Calculated properties

According to r²SCAN+rVV10, Hf(NO3)4 adsorbed on a full inhibitor layer of acetic acid (bound by AcOH + OH* → C2H3O2* + H2O; 3.4 per nm²) on amorphous SiO2 with 4.1 OH per nm² (1.45 nm² cell) (remark: not checked against measurements; one patch of a glass that a learned potential made; the slab has a lower form) has an energy change on adsorption of the intact molecule (negative if bound) of -1.52 eV.

At the rev-vdW-DF2//r²SCAN+rVV10 level, (cyclopentadienyl)tris(dimethylamido)hafnium adsorbed on a full inhibitor layer of 2,2,6,6-tetramethyl-3,5-heptanedione (enol) (bound by Hthd → C11H19O2* + ½ H2; 1.3 per nm²) on W(110) (clean surface) (slab cell with a surface area of 1.48 nm²) (remark: not checked against measurements) shows an energy change on adsorption of the intact molecule (negative if bound) of -0.60 eV.

According to r²SCAN+rVV10, (cyclopentadienyl)tris(dimethylamido)hafnium adsorbed on a full inhibitor layer of 1-hexyne (bound by BuCCH → C6H9* + ½ H2; 6.3 per nm²), less one molecule per cell, on Ru(0001) (clean surface) (slab cell with a surface area of 1.57 nm²) (remark: not checked against measurements) has an energy change on adsorption of the intact molecule (negative if bound) of -0.59 eV.

At the rev-vdW-DF2//r²SCAN+rVV10 level, methoxo(methyl)bis(methylcyclopentadienyl)hafnium adsorbed on a full inhibitor layer of trimethoxy(propyl)silane (bound by Si(nPr)(OMe)3 + H* → SiC5H13O2* + CH4O; 2.5 per nm²) on amorphous HfO2 with 6.7 OH per nm² (1.19 nm² cell) (remark: not checked against measurements; one patch of a glass that a learned potential made) shows an energy change on adsorption of the intact molecule (negative if bound) of -0.72 eV.

According to rev-vdW-DF2//r²SCAN+rVV10, bis(tert-butylimido)bis(dimethylamido)molybdenum adsorbed on a full inhibitor layer of acetic acid (bound by AcOH + NH2* → C2H3O2* + NH3; 4.3 per nm²) on a-Si3N4 with 4.3 NH2/nm² and 4.3 NH/nm² (slab cell with a surface area of 1.16 nm²) (remark: not checked against measurements; crowded by its periodic images; one patch of a glass that a learned potential made; the slab has a lower form) has an energy change on adsorption of the intact molecule (negative if bound) of -0.81 eV.

According to optB88-vdW//r²SCAN+rVV10, TaCl5 adsorbed on a full inhibitor layer of butanethiol (bound by BuSH → C4H9S* + ½ H2; 5.9 per nm²) on Mo(110) (clean surface) (slab cell with a surface area of 1.54 nm²) (remark: not checked against measurements) has an energy change on adsorption of the intact molecule (negative if bound) of -0.83 eV.

At the optB88-vdW//r²SCAN+rVV10 level, MoO2Cl2 adsorbed on a full inhibitor layer of butanethiol (bound by BuSH → C4H9S* + ½ H2; 6.1 per nm²), less one molecule per cell, on Cu(111) (clean surface) (slab cell with a surface area of 1.48 nm²) (remark: not checked against measurements; the inhibitors move aside, over an unknown barrier) shows an energy change on adsorption of the intact molecule (negative if bound) of -0.95 eV.

At the optB88-vdW//r²SCAN+rVV10 level, tetrakis(dimethylamido)hafnium adsorbed on a full inhibitor layer of acetylacetone (enol) (bound by Hacac + OH* → C5H7O2* + H2O; 3.6 per nm²) on amorphous Al2O3 surface with an OH density of 7.2 nm⁻² (slab cell with a surface area of 1.11 nm²) (remark: not checked against measurements; includes a rearrangement of the surface; one patch of a glass that a learned potential made; the slab has a lower form) shows an energy change on adsorption of the intact molecule (negative if bound) of -0.94 eV.

According to RPBE//r²SCAN+rVV10, RuO4 adsorbed on clean TiSi2(001) with the C54 structure (slab cell with a surface area of 1.57 nm²) (remark: not checked against measurements; includes a rearrangement of the surface; the adsorbed molecule has a nearly broken bond; the slab has a lower form) has an energy change on adsorption of the intact molecule (negative if bound) of -5.04 eV.

According to optB88-vdW//r²SCAN+rVV10, bis(ethylcyclopentadienyl)ruthenium adsorbed on a full inhibitor layer of acetylacetone (enol) (bound by Hacac + OH* → C5H7O2* + H2O; 2.0 per nm²), less one molecule per cell, on amorphous TiO2 with 4.1 OH per nm² (1.46 nm² cell) (remark: not checked against measurements; one patch of a glass that a learned potential made) has an energy change on adsorption of the intact molecule (negative if bound) of -1.22 eV.

At the optB88-vdW//r²SCAN+rVV10 level, MoCl5 adsorbed on a full inhibitor layer of CF3COOH (bound by CF3COOH → C2O2F3* + ½ H2; 5.6 per nm²) on bare TiN(100) (1.78 nm² cell) (remark: not checked against measurements) shows an energy change on adsorption of the intact molecule (negative if bound) of -0.47 eV.